DFT results

[r2SCAN+rVV10//rev-vdW-DF2] Rh(acac)(cod) adsorbed on Rh(211) precovered with 5.6 Al per nm², 1.78 nm² cell, acac: acetylacetonate, cod: 1,5-cyclooctadiene (remark: the same calculation in rev-vdW-DF2 missed its lab check on clean surfaces; it may split as it lands; the clean surface was searched harder than the layer; the slab's lower magnetic state isn't used): E_ads − E_ads(clean surface), positive if weaker = 0.50 eV
[HISS] monoclinic HfO2 (P21/c), Ca on Hf's site next to interstitial F, net spin 1 μB at charge -2 and 0 μB at charge -3, in a metastable form at charge -3 (remark: one charge is never the lowest (negative U); such values missed their lab check): lattice relaxation energy in charge state -2, starting from the relaxed structure of charge state -3 = 1.65 eV, Huang–Rhys factor in charge state -2, starting from the geometry of charge state -3 = 45, 1D effective phonon energy ħΩ, charge -2, -2/-3 CCD = 33 meV, lattice relaxation energy in charge state -3, starting from the relaxed structure of charge state -2 = 1.91 eV, Huang–Rhys factor in charge state -3, starting from the geometry of charge state -2 = 53, 1D effective phonon energy ħΩ, charge -3, -2/-3 CCD = 33 meV